Simulation summary

compound & space group & case & functional & remark & A_iso(¹⁷⁷Hf) [MHz] & ¹⁷⁷Hf anisotropic hyperfine parameter b (A∥ = a + 2b) [MHz] \\
\hline
monoclinic HfO2 & P21/c & S on O's site next to Ta on Hf's site, charge 0, spin 1/2, on the O site with 3 Hf at a mean 2.08 Å, about C1 symmetry, nucleus: Hf with 7 O at 2.04 to 2.23 Å, 3.49 Å from the atom with the most spin & PBEsol on HSE06 geometries & hardly checked against measurements for such a metal; the isotropic part lacks core polarization & 12.4 & -0.42 \\